Compound; Theory; Remark; Acceptor ionization energy (0/1-) [eV]; E_CBM - E(0/1-) [eV]; Vacuum-referenced (0/-1) charge transition level [eV]
adatom of O on free-standing monolayer WSe2 (2H) under 2% biaxial compression; r2SCAN+rVV10 + SOC; "the same atoms are lower as another defect; such values missed their lab check"; 1.80; -0.37; -3.23